crystal, space group, case, functional, remark, specific surface energy [J/m^2]
orthorhombic SrLi2AsH, No. 63, "(100) face, film thickness 8.4 Å", HSE06 hybrid DFT, -, 0.68
LaCu2F6, C2/m, "(010) surface, 6.1 Å film", SevenNet-l3i5 (machine-learned potential), -, 0.33
monoclinic Pd3MgP, No. 11, "(010) face, film thickness 3.9 Å", HSE12s, doubtful: it includes the strain energy of another functional's geometry, 0.93
rhombohedral BiCa2Sb, No. 160, "(11-20) face, film thickness 7.3 Å", PET-OMat-S (machine-learned potential), -, 0.59
orthorhombic NiMgO3, No. 62, "(100) face, film thickness 10.2 Å", r2SCAN+rVV10, -, 1.96
monoclinic Zn4CdS2Te3, No. 8, "(010) face, film thickness 4.2 Å", DFT (PBEsol), -, 0.28
tetragonal SnCdK2S4, No. 121, "(001) face, film thickness 10.1 Å", HSE06 hybrid DFT, -, 0.79
rhombohedral GaCu2RhSc4, No. 166, "(10-10) face, film thickness 4.0 Å", r2SCAN+D3(BJ), -, 1.84
hexagonal Ir3Ti, No. 194, "(10-10) face, film thickness 9.5 Å", r2SCAN meta-GGA, -, 2.77
rhombohedral Ga2PAs, No. 166, "(11-20) face, film thickness 9.8 Å", HSE06 hybrid DFT, doubtful: it includes the strain energy of another functional's geometry, 0.79
tetragonal Al2ZnW, No. 119, "(100) face, film thickness 9.2 Å", r2SCAN+D3(BJ), -, 2.79
Co2Pt3Ni4, C2/m, "(100) surface, 10.4 Å film", PET-OMat-S (machine-learned potential), -, 2.40
monoclinic HgSn2Pb2S5, No. 8, "(010) face, film thickness 8.3 Å", r2SCAN meta-GGA, -, 0.17
triclinic In4Ag5, No. 2, "(010) face, film thickness 9.1 Å", r2SCAN+D3(BJ), -, 0.96
RuO2, C2/m, "(100) surface, 6.9 Å film", r2SCAN meta-GGA, -, 1.29
hexagonal GaIn2Mg6, No. 189, "(10-10) face, film thickness 20.8 Å", HSEsol+SOC, doubtful: it includes the strain energy of another functional's geometry, 0.76